When the O-vacancy pair (O_N–v_N) in wurtzite aluminum nitride (charge +1, spin 1/2, about Cs symmetry, nucleus: Al with 3 N at 1.88 to 1.92 Å, 2.92 Å from the atom with the most spin) is calculated with DD-PBE0 on HSE06 geometries, the ²⁷Al quadrupolar coupling constant is 9.10 MHz and the N↑ − N↓ in the atom's Voronoi cell is 0.100 electrons.
We ran PBEsol on HSE06 geometries on a C-on-O substitution (C_O) in α-alumina (charge -1, spin 1/2, about C2 symmetry, nucleus: Al with 1 C at 1.88 Å and 5 O at 1.88 to 2.06 Å, 1.88 Å from the atom with the most spin, mean of 2 alike) and found that its ²⁷Al quadrupolar coupling constant is -15.1 MHz and its N↑ − N↓ in the atom's Voronoi cell is 0.018 electrons.